Computed values

C14H14Cu2I2N4 [C2/c]
functional: r2SCAN+rVV10
K_0: 14 GPa

intermetallic Ti3Co2Au3 [P-62m]
functional: r²SCAN
K_0: 157 GPa